Simulation summary

EAM (force field) run on rhombohedral Fe2Pt3Ni2 intermetallic in R3m, rhombohedral finished: second-order elastic constant C44 = 49.83 GPa, Poisson's ratio (Hill) = 0.371, longitudinal sound velocity vl (polycrystalline) = 4.114 km s⁻¹, speed of sound (shear waves, polycrystal) = 1.863 km s⁻¹, Debye temperature (elastic) = 267.7 K
GGA-PBEsol run on wurtz-stannite copper zinc silicon sulfide, uniaxially strained by +0.75% along [001] finished: median energy of optical transitions = 5.379 eV, E(ε) − E(0) = 0.414 meV atom⁻¹, stress along the uniaxial loading direction (positive for tension) = 1.089 GPa
r²SCAN+rVV10+SOC run on monoclinic C6F4I2 in P21/c, monoclinic, -2% (001) biaxial strain finished: electron band mass = 0.75 m_e
GGA-PBEsol run on orthorhombic strontium lead zinc antimonide (SrPbZnSb2) in Cmc21, orthorhombic finished: near-Fermi-level density of states (DOS, window half-width ≈ 0.2 eV) = 0.086 states/eV per atom